Formula  Method  Remark  Result
TaBr5* + AlCl3* → AlBrCl3* + TaBr4* on Al3Ta(110) (Al termination)  rev-vdW-DF2  close to its periodic image, so may depend on the cell's size; further bonds break past the saddle  r(Ta···Br) of the scissile bond in the transition structure 3.29 Å; Br-Al bond length in the transition state (forming bond) 2.94 Å; imaginary frequency of the transition state (magnitude, rigid slab) 66 cm-1; transition-state net Bader charge of the adsorbate -3.58 e; zero-point energy correction to the forward activation energy -0.01 eV
the reaction Ta(NH)Br2* → Ta(NH)Br* + Br* on N-terminated ε-TaN(10-11)  rev-vdW-DF2  the saddle is mainly another motion than the bond's breaking  r(Ta···Br) of the scissile bond in the transition structure 2.98 Å; imaginary frequency of the transition state (magnitude, rigid slab) 32 cm-1; transition-state net Bader charge of the adsorbate -0.36 e; zero-point energy correction to the forward activation energy 0.00 eV